DFT results

Cu2CdGeSe2S2 in #5, nitrogen on the sulfur site, growth conditions giving the lowest defect formation energy by r²SCAN with HSE06 band edges → formation energy (charge 0, Fermi level at VBM) 3.08 eV, formation energy (charge -1, Fermi level at VBM) 3.16 eV
Sr2GaTaO6 in #87, fluorine on the oxygen site, Wyckoff position 8h (0.22, 0.28, 0), at the chemical potential limit most favourable to the defect by r²SCAN with HSE06 band edges (remark: further charges may be stable) → formation energy (charge +1, Fermi level at VBM) -2.54 eV, formation energy (charge 0, Fermi level at VBM) 2.12 eV, formation energy (charge -1, Fermi level at VBM) 8.23 eV, formation energy (charge -2, Fermi level at VBM) 13.45 eV, formation energy (charge -3, Fermi level at VBM) 19.11 eV
Y4C7 in #14, carbon vacancy, 4e (0.21, 0.12, 0.95), under optimal growth conditions for forming this defect by r²SCAN with HSE06 band edges (remark: further charges may be stable) → formation energy (charge +3, Fermi level at VBM) -1.47 eV, formation energy (charge +2, Fermi level at VBM) -1.16 eV
Ba4Bi2O in I4mm, Bi vacancy, site 2a at 0 0 0.53, in the growth that favours it most by r²SCAN+rVV10 with HSE06 band edges → formation energy (charge +3, Fermi level at VBM) -0.43 eV, formation energy (charge +2, Fermi level at VBM) -0.99 eV, formation energy (charge +1, Fermi level at VBM) -0.36 eV, formation energy (charge 0, Fermi level at VBM) 0.70 eV